Simulation summary

Si3C5 [P3m1] / TPSS (remark: doubtful: it includes the strain energy of another functional's geometry) / mixing enthalpy (reference states: C and Si, both in space group P63/mmc) 136.5 meV/atom